First-principles data

According to r²SCAN+rVV10, triclinic C$_{10}$H$_5$F$_4$MnO$_2$ (space group No. 2) has a zz component of the Mn electric-field-gradient tensor in its principal axis system of 6.15 ×10²¹ V/m², a Mn quadrupolar asymmetry parameter η$_Q$ of 0.19, an unsigned quadrupole coupling constant (QCC) of Mn of 49.1 MHz and a frequency of the uppermost Mn NQR line of 14.6 MHz. According to r2SCAN, tetragonal La$_5$Zn$_4$In (space group No. 123) has an avg. Bader vol. (La) of 25.9 Å3, an avg. Bader vol. (Zn) of 27.2 Å3 and an avg. Bader vol. (In) of 35.1 Å3. At the r²SCAN+U level, triclinic RaCoF$_6$ (space group No. 2) shows an effective hole mass along a direction tilted 4° from the c axis of 4.2 m₀ and a hole effective mass m$_h$* at 13° to the [110] axis of 34 m₀. At the r²SCAN shifted to the HSE06 gap + spin-orbit coupling level, BaPb2Se3 (space group Immm) shows a RI (long-wavelength limit) of 3.38, an electronic dielectric constant of 11.4, a 589 nm refractive index of 4.14, a birefringence in the long-wavelength limit of 0.319, an optical birefringence at 589 nm of 0.380 and a direct optical absorption onset E$_{onset}$ at 1 μm⁻¹ of 1.34 eV. According to r²SCAN + spin-orbit coupling, monoclinic AuC$_3$NH$_5$Cl (space group No. 11) has a spin splitting of the valence band of 0.00 meV, a spin-splitting parameter α of the valence band of 0.00 eV Å, an energy separation of the spin-split conduction bands of 0.00 meV and a conduction-band spin-splitting coefficient α of 0.00 eV Å. At the r2SCAN level, trigonal Sr$_3$Ag$_2$Zn$_2$P$_4$ (space group No. 164) shows an E$_f$ of -0.84 eV per atom. According to r2SCAN, monoclinic Mn$_3$FeAsP$_3$ (space group No. 6) has a PDOS(E$_F$) of manganese 3d orbitals per eV per atom of Mn of 0.68, a PDOS(E$_F$) of iron 3d orbitals per eV per atom of Fe of 0.69, a PDOS(E$_F$) of arsenic 4s orbitals per eV per atom of As of 0.015, a PDOS(E$_F$) of arsenic 4p orbitals per eV per atom of As of 0.17 and a PDOS(E$_F$) of phosphorus 3p orbitals per eV per atom of P of 0.12. According to r2SCAN, rhombohedral Sr$_3$WO$_6$ (space group No. 148) has a volume per atom of 16.0 Å^3/atom.